DFT results

- ZrNI (space group Ama2): derived from perturbation theory for the dielectric response (r²SCAN) maximum principal refractive index n$_{max}$ 2.61, max. principal BEC of Zr 6.59 e
- TaO2I (space group Imm2): derived from perturbation theory for the dielectric response (r²SCAN) maximum principal refractive index n$_{max}$ 2.61, max. principal BEC of Ta 9.97 e
- TlRbSb$_2$Te$_4$ (space group P2/m, No. 10): derived from perturbation theory for the dielectric response (r²SCAN) maximum principal refractive index n$_{max}$ 4.37, mean Born effective charge Z* of antimony 6.07 e
- ZrNBr (space group P4/nmm, No. 129): derived from perturbation theory for the dielectric response (r²SCAN) maximum principal refractive index n$_{max}$ 2.61, max. principal BEC of Zr 6.42 e
- V$_2$ZrO$_6$F$_2$ (space group C2/m, No. 12): derived from perturbation theory for the dielectric response (r²SCAN) maximum principal refractive index n$_{max}$ 2.07, max. principal BEC of Zr 8.29 e